crystal	symmetry	system	theory	remark	result
2H-MoSe2	P6_3/mmc, #194	substitutional Ca on the Mo site (Ca(Mo))	DFT-HSE06	-	transition level ε(0/-) measured from the VBM 0.25 eV; transition level ε(0/-) measured down from the CBM 1.16 eV; transition level ε(-/2-) measured from the VBM 0.96 eV; transition level ε(-/2-) measured down from the CBM 0.45 eV
amorphous Ga-Zn oxide (Ga:Zn = 5:1)	-	Zn atom (neighbours O at 1.91, 1.95, 1.99 and 2.03 Å; nearest metal Ga at 2.83 Å; 2.49 Å from the defect) at an O vacancy (charge +2; the missing O was bonded to 2 Ga and 1 Zn; nearest metals Ga at 2.0 Å, Ga at 2.1 Å, Zn at 2.5 Å, Ga at 3.6 Å and Zn at 3.7 Å)	DFT-r2SCAN	such values missed their lab check; a learned potential made the glass	⁶⁷Zn quadrupolar coupling constant C_Q 17.4 MHz; quadrupolar asymmetry parameter ηQ 0.45
CoYGe2	Cmcm, #63	-	r2SCAN+SOC + Boltzmann transport	the same calculation in r2SCAN missed its lab check	electrical resistivity due to phonon scattering at 673 K, current along a 42.8 uOhm cm; electron-phonon resistivity at 673 K along [010] 148 uOhm cm; electrical resistivity due to phonon scattering at 673 K, current along c 34.6 uOhm cm; directionally averaged electron-phonon resistivity at 673 K 50.8 uOhm cm
a-In-Ga-O (cation ratio In:Ga = 2:1)	-	Ga atom (bonded to 4 O; to 5 O without the defect; 3.93 Å from the defect) at interstitial H (charge -1; as a hydroxyl; nearest metals Ga at 2.4 Å, In at 2.5 Å, In at 2.6 Å, In at 2.6 Å and In at 2.9 Å)	LAK on r2SCAN geometries	such values missed their lab check; a learned potential made the glass; it may ionize in a larger cell; metals trap two of the electrons, and in HSE06 such forms are almost never as stable as charge +1	⁷¹Ga quadrupole coupling C_Q (eQV_zz/h) -22.9 MHz
wurtzite AlN	P63mc	Zr on Al's site next to interstitial H, charge -1, spin 1/2, about Cs symmetry, nucleus: N with 3 Al at 1.84 to 1.85 Å and 1 Zr at 2.20 Å, 2.2 Å from the atom with the most spin	r2SCAN on HSE06 geometries	-	quadrupolar coupling constant CQ for nitrogen-14 -0.93 MHz; net spin within the atom's Voronoi cell 0.042 electrons
lone Co adatom on the W-alloyed Ru(0001) surface, with W in 25% of top-layer sites	-	-	RPBE	the same calculation in r2SCAN+rVV10 missed its lab check on metal adatoms; the added element's arrangement is assumed	Eb of the adatom relative to the free atom (negative = bound) -3.684 eV
a-In-Zn-O (cation ratio In:Zn = 2:1)	-	Zn atom (neighbours O at 1.93, 1.99 and 2.04 Å; H at 1.62 Å; nearest metal Zn at 2.81 Å; 1.62 Å from the defect) at an O vacancy holding one H (charge +1; as H on metal; the missing O was bonded to 2 In and 2 Zn; nearest metals Zn at 1.8 Å, Zn at 2.0 Å, In at 2.1 Å, In at 3.0 Å and In at 3.7 Å)	LAK ΔSCF on r2SCAN geometries	not checked against measurements; a learned potential made the glass; includes a lasting rearrangement of the glass; without the cell's charged background, about 0.2 eV higher per unit of positive charge	XPS chemical shift ΔEb of the Zn 2p level relative to its mean in the defect-free film 0.44 eV
Ge(111) whose top-layer Ge atoms each carry one H	-	etch step (*Ge)3GeCl + HF(g) → (*Ge)2GeClF + *GeH (HF breaking the Ge-Ge back bond), 1.25 nm² supercell	r2SCAN+rVV10	this method missed its lab check on barriers	forward activation barrier starting from the adsorbed reactant 2.15 eV; transition-state energy vs. reactants at infinite separation 1.85 eV; activation barrier in the reverse direction 1.35 eV
GaAs	-	interstitial Rh atom (Rh(i)), spin magnetic moments of 2 and 1 μB in charge states +1 and 0, respectively	DD-r2SCAN	such values missed their lab check	vertical emission energy for radiative capture of an electron by the defect in charge state +1 0.39 eV; vertical photoionization energy for electron emission from charge state 0 0.77 eV; photon energy of vertical emission on hole capture at charge 0, if radiative 0.58 eV; vertical hole photoionization energy of the defect in charge state +1 0.96 eV
reaction Al(iPr-amd)(CH3)2* → Al(iPr-amd)(CH3)* + CH3* on Al-terminated Ni2Al3(10-11)	-	iPr-amd: N,N'-diisopropylacetamidinate	rev-vdW-DF2	this method missed its lab check; the barrier may be too low, as DFT didn't follow the whole path; the barrier may be far too high, as the path may not begin at the reactant's lowest pose	ETS − EIS, with the adsorbed reactant as initial state 0.65 eV; transition-state level on the energy profile, with the gas-phase reactant as zero -1.07 eV
polar orthorhombic (Pca21) ZrO2 with Be on 3.12% of the cation sites and compensating vacancies on 1.56% of the O sites	-	(001) film at +2% biaxial strain, one quasi-random Zr31BeO63 cell, uniform polarization reversal with the polar and spacer layers swapping roles	HSE06 on r2SCAN+rVV10 geometries	-	calculated band gap (at the transition state) 5.41 eV
GaInZnO4	R3m, #160	substitutional As on the Ga site (As(Ga)), modeled as ordered, q = +2 defects at 1E20/cm³, no phonon scattering by electrons or holes	r2SCAN + T-matrix and Boltzmann transport	this method missed its lab check on dopants that give free carriers; the defect's scattering is probably a little low; the real, disordered material conducts heat much less well	avg. phonon-defect relaxation rate 1/τ_def (f = 0.5 THz) 0.0080 ns⁻¹
WN	Pm-3m, #221	interstitial Cl atom (Cl(i)), minimum-energy configuration, Cl_N plus kicked-out N, Cl coordination 4 W + 8 N, off-lattice host N	DFT-r2SCAN	rough, from a coarse k-mesh	V_rel 15.0 Å3
ordered Hf0.5Zr0.5O2	Pc, #7	Y–vacancy defect pair (Y(Zr)–v(O)), polar orthorhombic phase, Hf and Zr in alternate (001) planes, charge +2, spin 1/2, on the O site with 1 Hf and 2 Zr at a mean 2.11 Å, about C1 symmetry, nucleus: O with 1 Zr at 2.13 Å, 2 Hf at 2.18 Å and 1 Y at 2.79 Å, 2.62 Å from the atom with the most spin	PBEsol on HSE06 geometries	-	isotropic ¹⁷O hyperfine constant A_iso -6.56 MHz; ¹⁷O dipolar hyperfine coupling T (A∥ = a_iso + 2T) -7.92 MHz; oxygen-17 quadrupole coupling constant (QCC) -1.49 MHz; net spin within the atom's Voronoi cell 0.050 electrons
surface reaction O2(ad) → 2 O(ad) on Ir(111) with coadsorbed cyclopentadienyl at 1.9 nm⁻²	-	supercell area of 1.61 nm²	harmonic transition-state theory on RPBE//rev-vdW-DF2	the layer has a lower arrangement that the search missed	log10 of the reverse rate constant in s⁻¹ at 300 °C, per site at unit coverages -4.1
*Rh(CH2CHCH2)(CO)2 → *Rh(CH2CHCH)(CO)2 + *H on Rh(211) predosed with hydrogen to 11.2 atoms nm⁻²	-	supercell area of 1.07 nm²	optB88-vdW//rev-vdW-DF2	the same calculation in rev-vdW-DF2 missed its lab check on clean surfaces' barriers; the layer rearranges into a higher form than its reference, and a lower one may exist	ETS − EIS, with the adsorbed reactant as initial state 0.64 eV; transition-state level on the energy profile, with the gas-phase reactant as zero -2.48 eV
bilayer of GaSe-type GaInS2 (S-Ga-In-S from the bottom) on GaSe-type GaInS2 (S-In-Ga-S from the bottom) in AbbA CbbC stacking	-	site letters run upward through the stack, cations lowercase and anions uppercase	r2SCAN+rVV10	not checked against measurements	valence band edge Ev relative to the upper vacuum level (at fractional position 0.14 along the line from Γ to K) -6.527 eV; fraction of the VBM state localized on layer 1 from the bottom 50 %; fraction of the VBM state localized on layer 2 from the bottom 50 %; CBM energy at the Γ point referenced to the top-surface vacuum level -4.552 eV; CBM weight on layer 1 from the bottom 50 %; CBM weight on layer 2 from the bottom 50 %
zinc-blende InP	F-43m	C on In's site, neutral, 1 unpaired electron, C relaxed off the site	PBEsol (partly with r2SCAN force constants) + T-matrix	not checked against measurements; leaves out scattering by the defect's spin or reorientation	first (lowest) phonon-scattering resonance frequency, from phase shifts, whether sharp or broad 2.9 THz
adsorbed AlBr3 on the Al-terminated ZrAl3(110) slab in the D0₂₃ structure	-	-	detailed balance with unit sticking on rev-vdW-DF2	this method missed its lab check on binding energies	log10 k_des(200 °C) in s⁻¹ -7.9; log10 k_des(300 °C) in s⁻¹ -3.7; log10 k_des(400 °C) in s⁻¹ -0.7
Te-I	-	interstitial Ag atom (Ag(i))	r2SCAN+rVV10 with HSE06 band edges + a hydrogenic model with r2SCAN's band mass	an unsure finite-size correction; a lower state may be missing; spin-orbit coupling matters here, and is left out; less sure for a partly filled d or f shell; this method missed its lab check	transition level ε(+/0) measured from the VBM 0.61 eV; transition level ε(+/0) measured down from the CBM 0.00 eV
a-In-Zn-O (cation ratio In:Zn = 5:1)	-	H atom (neighbours Zn at 1.63 Å (which has 3 O), In at 1.91 Å (5 O); nearest O at 2.74 and 2.79 Å) at an O vacancy holding two H (charge +2; as one H on metal and a hydroxyl; the missing O was bonded to 2 In and 1 Zn; nearest metals Zn at 1.9 Å, In at 2.3 Å, In at 2.5 Å, Zn at 2.7 Å and In at 3.4 Å)	DFT-r2SCAN	such values missed their lab check, which had only other elements; a learned potential made the glass	electric quadrupole coupling constant C_Q of the ²H nucleus 0.067 MHz; quadrupolar asymmetry parameter ηQ 0.32
hydroxylated β-Ga2O3(010) with 5.8 terminal and 5.8 bridging OH/nm²	-	reaction O-H* + WF6 → O-WF5* + HF (first ligand exchange), 1.37 nm² supercell	r2SCAN+rVV10	this method missed its lab check on barriers; a higher saddle may lie on the way; a lower path may exist	saddle-point energy relative to the separated reactants -0.52 eV; Ea,rev (from an intermediate) 0.75 eV; effective energy barrier including the desorption step (largest climb from any state to any later state) 0.78 eV
Sr-doped polar orthorhombic Hf0.5Zr0.5O2 (Pca2₁) with Sr on 3.12% of cation sites and charge-compensating vacancies on 1.56% of O sites	-	(111) film biaxially strained by -1%, one Zr16Hf15SrO63 SQS, P reversal in 32 f.u., lowest path found, path unconstrained	HSE06 on r2SCAN+rVV10 geometries	not checked against measurements	polarization switching barrier 40.1 meV per formula unit
bare (10-10) surface of GaN	-	ordered monolayer of the phosphonic acid C7H9O3P (R-PO(OH)2 → RPO3H* + H*, R = benzyl, H* on a surface anion)	optB88-vdW on rev-vdW-DF2 geometries	not checked against measurements; a small difference, which magnifies errors; at one density or more, protons moved, so the layer isn't quite the equation's product	energy change per molecule added on taking the packing density from 2.43 to 3.04 per nm² (negative if energy is released) -5.2 eV; energy change per molecule added on taking the packing density from 3.04 to 4.06 per nm² (negative if energy is released) -2.0 eV
monoclinic HfO2	P21/c	Sc on Hf's site next to a vacancy of O, on the O site with 4 Hf neighbours at a mean 2.20 Å, net spin 1 μB at charge 0 and 0 μB at charge -1, in a metastable form at charge 0	DD-r2SCAN + one-dimensional multiphonon theory with HSE06 coupling	such values missed their lab check badly, and real capture can be far faster	electron capture cross section by direct multiphonon emission at room temperature for the defect in charge state 0 5.2e-18 cm²
the reaction AlCpCl* → AlCl* + (Cp)* on Al/Cu-terminated θ-CuAl2(101)	-	-	r2SCAN+rVV10//rev-vdW-DF2	this method puts whole depositions too far uphill	surface reaction energy ΔE, each adsorbate in its own cell -0.04 eV
PtAl2	Fm-3m	rearranged defect that replaces one Al with C	LAK + defect scattering theory	not checked against measurements; less reliable, as a host atom has left its site	specific residual resistivity (dilute limit) 14.9 μΩ cm per at.%
a-In-Ga-O (cation ratio In:Ga = 1:2)	-	O atom (bonded to 3 Ga at 1.85 to 1.96 Å) (the higher in coupling of 2 such), quenched, defect-free, sample ID 4	DFT-r2SCAN	such values missed their lab check; a learned potential made the glass	¹⁷O quadrupole coupling C_Q (eQV_zz/h) 5.69 MHz; quadrupolar asymmetry parameter ηQ 0.14
alpha-AlF3 (01-12), 6-fold coordinated site	-	reaction Al* + F* + CH4(g) → Al(CH3)* + HF(g) at a top Al atom (originally bonded to 6 F), 1.92 nm² supercell	RPBE//r2SCAN+rVV10	not checked against measurements	energy change on ligand uptake 2.06 eV
β-Si3N4(0001) with 6.0 NH2 and 6.0 NH per nm²	-	etch step (*N)SiF3 + FNO(g) → *N(NO) + SiF4(g) (FNO breaking the last Si-N back bond; once the site has reacted with 2 HF), 1.50 nm² cell	rev-vdW-DF2//r2SCAN+rVV10	r2SCAN+rVV10 missed its lab check on barriers; a lower path may exist	E(TS) − E(adsorbed reactants) 0.51 eV; relative TS energy (separated reactants = 0) -0.06 eV; Ea,rev (from an intermediate) 1.45 eV
interstitial Al in low-density vitreous SiO2	-	charge state q = 0, arithmetic mean over cells	DFT-r2SCAN	the glass is a bond-switching model; a saddle is unconfirmed	Bader charge on the aluminum (Al) atom at the migration transition state 1.20 e; elastic strain energy of the glass network at the migration transition state 3.83 eV
amorphous HfSiO4	-	reaction Si-O + H2S → Si-SH + H-O of one molecule with one Si-O bond, at one 1.63 Å bond picked for a low transition state, with the attacked Si bonded to 4 O, and the leaving O to 1 Si and 1 Hf at an angle of 121° to the bond	PBE0-D3(BJ) on r2SCAN+rVV10 geometries	a learned potential made the glass; the highest of 2 saddles	calculated E_LUMO − E_HOMO at Γ for the TS cell 5.76 eV